Q: What does rev-vdW-DF2 give for an ordered monolayer of the carboxylic acid C12H24O3 (R-COOH → RCOO* + ½ H2, R = 11-hydroxyundecyl) on clean molybdenum (110) surface (4.09 molecules per nm², 2 per cell) (remark: this kind of calculation missed its lab check; a carboxylate has bent over, and binds through its carbon too)?
A: The adlayer thickness from the outermost atom of the uncoated surface to that of the adsorbates, disregarding hydrogen is 12.3 Å.

Task: estimate the rev-vdW-DF2 result for an ordered monolayer of the thiol C11H24S (R-SH → RS* + ½ H2, R = undecyl) on clean copper (111) surface (4.55 molecules per nm², 1 per cell) (remark: this kind of calculation missed its lab check; without the metal adatoms that real thiolates bind).
Answer: adlayer thickness from the outermost atom of the uncoated surface to that of the adsorbates, disregarding hydrogen 13.0 Å

Q: What does rev-vdW-DF2 give for an ordered monolayer of the amine C6H7N (R-NH2 → RNH2*, R = phenyl) on bare monoclinic HfO2(-111) substrate (2.29 molecules per nm², 1 per cell) (remark: this kind of calculation missed its lab check)?
A: The adlayer thickness from the outermost atom of the uncoated surface to that of the adsorbates, disregarding hydrogen is 3.1 Å.

Q: What does rev-vdW-DF2 give for an ordered monolayer of the carboxylic acid C13H23F3O2 (R-COOH → RCOO* + H*, R = 12,12,12-trifluorododecyl, H* on a surface anion) on clean alpha-Al2O3 (0001) (3.41 molecules per nm², 2 per cell) (remark: this kind of calculation missed its lab check)?
A: The adlayer thickness from the outermost atom of the uncoated surface to that of the adsorbates, disregarding hydrogen is 13.6 Å.